At the r2SCAN, with independent particles level, Os3ReBaSi4 (P1) shows a film's extinction coefficient k at 193 nm of 2.01, a film's refractive index n at 193 nm of 2.00 and a thickness for an optical density of 3 at 193 nm of 52 nm.